First-principles data

MoW₃S₁₂ (space group P4) was studied in rev-vdW-DF2 (remark: doubtful: the cell and its end members may not have kept one structure), where its energy of mixing from WS3 and MoS3 in the P4/ncc structure equals -0.043 meV/atom.